DFT results

1. Mo(110) (clean surface), reaction Mo(PhEt)2 → C16H19Mo* + H* (by C-H scission; Mo(PhEt)2 = bis(ethylbenzene)molybdenum) at a full inhibitor layer of aniline (bound by aniline → C6H6N* + ½ H2; 2.6 per nm²), less one molecule per cell,, 1.54 nm² periodic slab model: r²SCAN+rVV10 (remark: not checked against measurements; a spectator ligand has slipped on or left its metal; a structure isn't fully relaxed) TS energy relative to separated reactants -1.43 eV, transition-state energy difference between the inhibited and uninhibited surfaces (inhibited − uninhibited, each at its best site) 2.10 eV, reaction energy with the products still adsorbed, referenced to the separated reactants -2.54 eV
2. TiRuSi in #62, r²SCAN geometry, b < a < c setting: HSE (remark: its Fermi surface is small, so slight doping could change this greatly) ρ₀λ product along a (constant mean free path approximation) 288 ×10⁻¹⁶ Ω m², ρλ along the b axis at constant λ 198 ×10⁻¹⁶ Ω m², ρ₀λ product along c (constant mean free path approximation) 158 ×10⁻¹⁶ Ω m², ρλ product (constant mean free path, from the direction-averaged conductivity) 202 ×10⁻¹⁶ Ω m²
3. non-crystalline In–Ga–Zn oxide with [In]:[Ga]:[Zn] = 1:1:4, In atom (bonded to 5 O; 3.25 Å from the defect) at interstitial H (charge +1; as a hydroxyl; nearest metals Zn at 2.3 Å, Ga at 2.4 Å, Ga at 2.7 Å, Zn at 2.8 Å and Zn at 3.2 Å): r²SCAN (remark: not checked against measurements; a learned potential made the glass; includes a lasting rearrangement of the glass; without the cell's charged background, about 0.2 eV higher per unit of positive charge; with the core hole its sign may differ) In 1s XPS binding energy shift (initial-state approximation) referenced to the mean of all In sites in the defect-free film -0.03 eV, initial-state In 1s core-level binding energy shift relative to the same atom in the defect-free structure -0.20 eV
4. gas-phase dissociative electron attachment e⁻ + Zr(vinyl)Cl3 → ZrCl3 + C2H3⁻: B2GP-PLYP-D3(BJ)//ωB97X-D3(BJ) (remark: not checked against measurements) thermodynamic threshold energy at 0 K 2.86 eV